formula  symmetry  theory  result
Zn3MoN4  I-42m  HSE06  calculated direct band gap 2.95 eV
CoSbO4  F222  r²SCAN+U  calculated direct band gap 1.48 eV
CdCl$_2$SeSn  Cmcm  HSE06  calculated direct band gap 3.08 eV
BeMgSe$_2$  I$\bar{4}$2d  HSE06  calculated direct band gap 3.65 eV; D$_{calc}$ 3.72 g/cm^3; energy above the lowest-energy combination of other phases 45 meV atom⁻¹
ordered Cs$_{0.5}$Li$_{0.5}$F  C2/c  HSE06  calculated direct band gap 8.43 eV; D$_{calc}$ 4.06 g/cm^3; energy above the lowest-energy combination of other phases -12 meV atom⁻¹
BrCs$_2$I$_5$Te  I4mm  HSE06  calculated direct band gap 2.23 eV
H$_6$Na$_2$Pt  Fm$\bar{3}$m  HSE06  calculated direct band gap 5.45 eV
SiBN2  P21/c  r2SCAN  calculated direct band gap 3.56 eV
La$_3$NaS$_7$Sn  P6$_3$  r²SCANh  calculated direct band gap 3.34 eV; calculated band-gap energy (incl. SOC) 3.12 eV; D$_{calc}$ 4.54 g/cm^3; energy above the lowest-energy combination of other phases 6 meV atom⁻¹
AlF$_6$Rb$_2$Tl  Fm$\bar{3}$m  r²SCAN0  calculated direct band gap 7.71 eV; D$_{calc}$ 4.95 g/cm^3; energy above the lowest-energy combination of other phases 17 meV atom⁻¹
GaVO4  I41md  HSE06  calculated direct band gap 2.05 eV
AsClHfO$_4$  P2$_1$/m  r2SCAN  calculated direct band gap 4.50 eV